| compound | case | functional | remark | result |
|---|---|---|---|---|
| MoO₂Cl₂ adsorbate on a bare α-MoO₃(010) slab | non-dissociative adsorption, θ = 0.77 nm⁻² | r2SCAN+rVV10 | - | shortest bond length between an Mo atom of the adsorbate and an O atom of the surface 2.76 Å; largest adsorption-induced change in Mo-O bond length 0.013 Å; largest adsorption-induced change in Mo-Cl bond length 0.009 Å |
| Mo(NMe2)4 adsorbed on bare monoclinic WO3(001) | non-dissociative adsorption, θ = 0.92 nm⁻² | r2SCAN+rVV10 | the gap nearly closes, so it's sensitive to the cell and method | shortest bond length between an Mo atom of the adsorbate and an O atom of the surface 2.19 Å; largest adsorption-induced change in Mo-N bond length 0.016 Å |